LuGe3 (Cmcm); DFT (r2SCAN); average volume per atom: 19.6 Å^3/atom
AuNi2In2 (I4mm); PET-OMat-S (machine-learned potential); average volume per atom: 17.3 Å^3/atom